DFT results

When zinc orthosilicate-IV is calculated with DFT-HSE06, the calculated energy gap is 4.6 eV. As measured, Zn2SiO4 (willemite, R-3) has a band gap of 5.4 eV.
When monoclinic Cu₂MgHfO₄ (copper magnesium hafnium oxide) in No. 10 (temperature: 300) is calculated with Boltzmann equation in r2SCAN, the directionally averaged lattice thermal conductivity κL at 300 K from the r2SCAN phonon BTE is 6.30 W/(m·K), the lattice thermal conductivity along the least conductive direction at 300 K (BTE, r2SCAN) is 4.05 W/(m·K), the κL,max/κL,min at 300 K (r2SCAN, BTE) is 2.08, the mean relative phonon linewidth at 300 K (BTE, r2SCAN) is 2.88 % and the off-diagonal fraction κOD/κL at 300 K (BTE, r2SCAN) is 4.20 %.
When a (103)-oriented surface of tetragonal Ti-Ta compound Ti₂Ta in No. 139 is calculated with DFT (LDA), the vacuum work function is 4.6 eV.
When norbergite-type Al₃BO₆ (temperature: 300, grain: 20) is calculated with DFT-r2SCAN, the lattice contribution to the thermal conductivity at 300 K, maximized over direction (Boltzmann equation, r2SCAN functional) is 17.99 W/(m·K), the average LTC at 300 K excluding isotope scattering, from r2SCAN Boltzmann transport calculations is 15.24 W/(m·K), the 4-phonon to total scattering rate ratio for heat-carrying modes (phonon BTE, r2SCAN, 300 K) is 3.2 %, the phonon mean free path at which the normalized cumulative κL reaches 0.5 (BTE with r2SCAN, T = 300 K) is 39.0 nm, the a-axis lattice thermal conductivity at 300 K (r2SCAN, phonon BTE) is 17.99 W/(m·K) and the b-axis κl at T = 300 K obtained by solving the BTE with the r²SCAN functional is 12.79 W/(m·K).
We ran DFT-r2SCAN on trigonal MgAl₂Si₂ (magnesium aluminum silicide) in No. 164 and found that its formation enthalpy is 0.0 eV/atom.
When tetragonal Ca-Zn-Bi compound CaZnBi₂ in No. 139 is calculated with r2SCAN+rVV10, the formation enthalpy is -0.5 eV/atom.
We ran r2SCAN+U on cubic Ba₂CuTaO₆ (barium copper tantalum oxide) in No. 225 and found that its calculated Eg^dir is 0.96 eV.
When tetragonal Na₃IrB (sodium iridium boride) in No. 129 is calculated with r2SCAN, from the optical spectrum, the intraband plasma frequency is 4.28 eV.